DFT results

Crystal, Symmetry, Method, Result
MoSiGe, P3_212, DFT (r2SCAN), median of the optical transition energies 2.662 eV; mixing enthalpy with respect to P6222 MoSi2 and P6222 MoGe2 32.34 meV per atom
CsZnAgS2, Cmme, DD-RSH-CAM, median of the optical transition energies 7.720 eV
ZrNH, P4/nmm, DFT (r2SCAN), median of the optical transition energies 5.596 eV
Mg2GaAl3O8, R3m, hybrid DFT (HSE06), median of the optical transition energies 14.41 eV
O1-nickel dioxide, P-3m1, r2SCAN+rVV10, median of the optical transition energies 2.859 eV
Ag4Hg2SiGeS8, Pm, r2SCAN+rVV10, median of the optical transition energies 5.314 eV
monoclinic gallium(III) sulfide, -, TPSS, median of the optical transition energies 6.018 eV
Fe2Si8As3P5, P1, M06-HF, median of the optical transition energies 8.838 eV
Cd2TiO4, P4322, HLE17, median of the optical transition energies 5.972 eV
InGaO3, Cmc2_1, DD-r2SCANH, median of the optical transition energies 11.73 eV
MgSnGeO3, Cm, DFT-PBEsol, median of the optical transition energies 4.871 eV; m_h* (harmonic average over directions) 1.532 m_0
FrLi3S2, P-3m1, hybrid DFT (HSE06), median of the optical transition energies 7.535 eV
KHS, Pmc21, DFT (r2SCAN), median of the optical transition energies 8.912 eV
CaH4O2Cl2, C2/m, r2SCAN0, median of the optical transition energies 12.91 eV
InAlO3, Cmc2_1, HSE06+D3(BJ), median of the optical transition energies 11.69 eV
Mg4Ag2InGaS8, Amm2, hybrid DFT (HSE06), median of the optical transition energies 7.729 eV; mixing enthalpy with respect to I-42m Mg2AgInS4 and I-42m Mg2AgGaS4 3.503 meV per atom
Sr2BiNbO6, R3, DFT (r2SCAN), median of the optical transition energies 6.780 eV
MgGa2SnN4, Pmm2, TASK, median of the optical transition energies 8.033 eV
tetragonal PbTiO3, P4mm, GW (G₀W₀@HSE06), median of the optical transition energies 8.058 eV
RuOs2P12, P-1, MGGAC, median of the optical transition energies 5.093 eV
Li2AgVS3Se, Cm, hybrid DFT (HSE06), median of the optical transition energies 5.877 eV
Ca2MgTe2S, Immm, hybrid DFT (HSE06), median of the optical transition energies 6.030 eV
MgZn3Cd2S4Se2, P1, SCAN0, median of the optical transition energies 8.084 eV
Bi4O7, P-1, DFT (r2SCAN), median of the optical transition energies 6.047 eV